compound & space group & case & theory & remark & result \\
\hline
amine-functionalized monoclinic HfO$_2$(001) bearing 3.8 bridging NH$_2$ and 3.8 bridging OH groups per square nanometer & - & N atom (bonded to 2 C and Hf, and to Hf of the surface) of intact adsorbed Hf(NMe2)4, coverage 0.95 per nm² & r2SCAN on r2SCAN+rVV10 geometries & the surface is metastable, as it has a lower form; at best metastable, as a reacted form is lower & ground-state QTAIM charge of N -1.28 e; N Bader charge (core-hole state, incl. hole charge) -1.21 e; Bader electron gain ΔN of the adsorbate in response to core ionization (overestimates the transferred charge) 0.20 \\
wurtzite GaN & P63mc & In on Ga's site next to interstitial H, charge -1 & r2SCAN & - & average Bader charge of 3 N atoms 2.1 Å from the defect center -1.61 e; average Bader charge of 2 Ga atoms 2.3 Å from the defect center 1.63 e; average Bader charge of 2 Ga atoms 2.8 Å from the defect center 1.61 e; average Bader charge of 3 N atoms 3.0 Å from the defect center -1.60 e; N Bader charge (one atom, 3.1 Å from the defect center) -1.60 e; average Bader charge of 2 Ga atoms 3.4 Å from the defect center 1.62 e \\
β-Si3N4 & P63/m & Hf on Si's site next to Hf on Si's site, charge 0 & r2SCAN & - & N Bader charge (one atom, 1.1 Å from the defect center) -1.89 e; N Bader charge (one atom, 2.2 Å from the defect center) -2.14 e; N Bader charge (one atom, 2.5 Å from the defect center) -2.14 e; N Bader charge (one atom, 2.7 Å from the defect center) -2.12 e; N Bader charge (one atom, 2.9 Å from the defect center) -2.31 e; N Bader charge (one atom, 3.1 Å from the defect center) -2.12 e \\
ZnO(10$\bar{1}$0) (wurtzite, clean surface) & - & N atom (in C4H10N; bonded to 2 C, and to 2 Zn of the surface) of the adsorbed product of the step SiH2(NEt2)2 → SiH2(NEt2)* + NEt2*, coverage 0.75 per nm² & r2SCAN on r2SCAN+rVV10 geometries & the product may have lower forms & ground-state QTAIM charge of N -1.19 e; N Bader charge (core-hole state, incl. hole charge) -1.17 e; Bader electron gain ΔN of the adsorbate in response to core ionization (overestimates the transferred charge) 0.39 \\
silanol-terminated SiO$_2$ (α-cristobalite, (101) face) with 4.9 single ≡Si–OH sites per nm² & - & N atom (in C8H21HfN2S; bonded to 2 C and Hf; one of 2 alike) of the adsorbed product of the step O-Hf(NEt2)3* + H2S → O-Hf(NEt2)2(SH)* + HNEt2 (earlier: Hf(NEt2)4 binds at O-H and loses NEt2 as HNEt2), coverage 0.61 per nm² & r2SCAN on r2SCAN+rVV10 geometries & the product may have lower forms & ground-state QTAIM charge of N -1.26 e; N Bader charge (core-hole state, incl. hole charge) -1.20 e; Bader electron gain ΔN of the adsorbate in response to core ionization (overestimates the transferred charge) 0.11; CLS_max − CLS_min for N 1s over like atoms (initial state) 0.07 eV \\
pristine TiN (100) facet & - & N atom (in C10H24N3W; bonded to 2 C and W, and to Ti of the surface) of the adsorbed product of the step W(NtBu)2(NMe2)2 → W(NtBu)2(NMe2)* + NMe2*, coverage 0.86 per nm² & r2SCAN on r2SCAN+rVV10 geometries & the product may have lower forms & ground-state QTAIM charge of N -1.25 e; N Bader charge (core-hole state, incl. hole charge) -1.21 e; Bader electron gain ΔN of the adsorbate in response to core ionization (overestimates the transferred charge) 0.72 \\
AlN (aluminum nitride) & - & (N$_{\mathrm{i}}$ + Hf$_{\mathrm{Al}}$) complex, charge -2, atom: N with 5 Al at 1.94 to 2.05 Å, 1 Hf at 2.12 Å and 3 N at 2.28 to 2.31 Å, part of the defect & r2SCAN & - & N Bader charge q (ground state) -2.25 e; change in N Bader charge relative to the perfect crystal 0.15 e \\